According to r2SCAN meta-GGA, B on Si's site next to Ga on Si's site in diamond cubic Si (space group Fd-3m) (charge 0, C3v symmetry, atom: the defect's B, with 3 Si and 1 Ga as neighbours) (remark: the structure may be metastable in r2SCAN; the ground state's spin is unsure; the structure changed as it relaxed; a nearby empty level may soften the modes too much) has an on-site force constant (stiffest axis, with all other atoms held) of 14.6 eV/Å², an on-site force constant (middle axis, with all other atoms held) of 13.3 eV/Å² and an on-site force constant (softest axis, with all other atoms held) of 5.62 eV/Å². At the r2SCAN meta-GGA level, a Zr–N defect pair (Zr(Hf)–N(i)) in monoclinic HfO2 (charge +3, C1 symmetry, atom: the defect's N, with 3 O, 1 Zr and 2 Hf as neighbours) (remark: the structure may be metastable in r2SCAN) shows an on-site force constant (stiffest axis, with all other atoms held) of 42.9 eV/Å², an on-site force constant (middle axis, with all other atoms held) of 26.0 eV/Å² and an on-site force constant (softest axis, with all other atoms held) of 21.6 eV/Å². According to r2SCAN meta-GGA, a C–N defect pair (C(O)–N(O)) in alpha-quartz SiO2 (charge +1, C1 symmetry, atom: the defect's C, with 1 N and 2 Si as neighbours) has an on-site force constant (stiffest axis, with all other atoms held) of 51.9 eV/Å², an on-site force constant (middle axis, with all other atoms held) of 27.8 eV/Å² and an on-site force constant (softest axis, with all other atoms held) of 13.1 eV/Å². At the r2SCAN meta-GGA level, O on C's site in 4H-SiC (space group P63mc) (4H polytype, charge 0, Cs symmetry, atom: the defect's O, with 2 Si as neighbours) shows an on-site force constant (stiffest axis, with all other atoms held) of 37.2 eV/Å², an on-site force constant (middle axis, with all other atoms held) of 9.00 eV/Å² and an on-site force constant (softest axis, with all other atoms held) of 5.26 eV/Å². According to r2SCAN meta-GGA, a Mg–Ti defect pair (Mg(Si)–Ti(Si)) in beta-Si3N4 (space group P63/m, no. 176) (charge -2, C1 symmetry, atom: the defect's Mg, with 4 N as neighbours) has an on-site force constant (stiffest axis, with all other atoms held) of 20.7 eV/Å², an on-site force constant (middle axis, with all other atoms held) of 17.5 eV/Å² and an on-site force constant (softest axis, with all other atoms held) of 15.5 eV/Å².